compound & system & method & remark & result \\
\hline
clean (110) facet of RuAl & ordered monolayer of the sulfonic acid C8H18O3S (R-SO3H → RSO3* + ½ H2, R = octyl), 3.19 molecules per nm², 2 per cell & optB88-vdW on rev-vdW-DF2 geometries & not checked against measurements; r2SCAN+rVV10's magnetism here may be an artefact & reaction energy per molecule (from the uncoated surface and the gas, negative if favourable) -2.50 eV \\
pristine (111) facet of Au & ordered monolayer of the carboxylic acid C13H10O2 (R-COOH → RCOO* + ½ H2, R = biphenyl-4-yl), 4.58 molecules per nm², 2 per cell & rev-vdW-DF2 & not checked against measurements; without the herringbone reconstruction & reaction energy per molecule (from the uncoated surface and the gas, negative if favourable) -0.42 eV; reaction energy per area (from the uncoated surface and the gas, negative if favourable) -1.9 eV/nm²; work function of the uncoated surface 5.48 eV \\